Simulation summary

At the r²SCAN level, a neutral Nb vacancy in Hf2NbMo3 [R-3m] (24-atom cell) shows an average DOS within approximately ±0.4 eV of the Fermi level of 0.815 states/eV per atom.
According to GGA-PBEsol, tetragonal ZnNi$_3$Ca$_2$Si$_4$ [P$\bar{4}$m2] has an average DOS within approximately ±0.4 eV of the Fermi level of 0.441 states/eV per atom.
According to TPSS, Zr$_{Ta}$ (site 3 of 4) in rhombohedral WTa$_2$HfC$_4$ [R3m] (dopant: Zr, 25%) has an average DOS within approximately ±0.4 eV of the Fermi level of 0.300 states/eV per atom.
At the LDA level, Y$_{In}^{0}$ in rhombohedral InY$_2$P [R$\bar{3}$m] (28-atom simulation cell) shows an average DOS within approximately ±0.4 eV of the Fermi level of 0.652 states/eV per atom.
At the HSE12s level, Re substituting for Pb in PbO2 [Pnma] (1 in 8) shows an average DOS within approximately ±0.4 eV of the Fermi level of 0.065 states/eV per atom.
At the GGA-PBEsol level, Hf$_{Ta}^{0}$ in a sheet of TaHf$_2$Se$_6$ (36-atom simulation cell) shows an average DOS within approximately ±0.4 eV of the Fermi level of 0.311 states/eV per atom.
At the GGA-PBEsol level, Ag$_{Ga}^{0}$ (5-fold site) in tetragonal Ga$_3$Zn$_4$AgSr$_2$ [P$\bar{4}$m2] (30-atom simulation cell) shows an average DOS within approximately ±0.4 eV of the Fermi level of 0.421 states/eV per atom.
According to HISS, Ga$_{Si}$ in monoclinic AlSc$_2$Si$_2$ [C2/m] (1 of 12 replaced) has an average DOS within approximately ±0.4 eV of the Fermi level of 0.349 states/eV per atom.